compound & space group & case & theory & shortest interatomic distance to Ti in the bulk crystal [Å] & q_Löwdin(Ti), bulk [e] \\
\hline
aluminum & Fm3̄m & substitutional Ti on the Al site at the 1/2⟨110⟩ 60° dislocation, Burgers vector 1/2⟨110⟩, line along ⟨110⟩, glide plane (111), one defect per 8.5 Å of line & DFT (PBEsol) & 2.80 & 0.48 \\